DFT results

crystal; case; method; remark; energy of the initial state with respect to the neutral dangling bond plus free HF [eV]; ETS − E(DB⁰) − E(HF, gas) [eV]; final-state energy relative to the isolated neutral dangling bond and gas-phase HF [eV]; asymptotic reaction energy (separated reactants to separated products) [eV]
threefold-coordinated C atom on a top-layer Si site (three C neighbors, one dangling bond) near the polar 4H-SiC/SiO2 interface in model 4; 0.9 Å into the 4H-SiC from interface 1, the Si face, (0001), of 4H-SiC against SiO2, total charge 0, reaction: C• + HF → C-F + H; LC-ωPBE; "one path at one site in one model; not checked against measurements"; -0.03; 2.79; 1.54; 1.40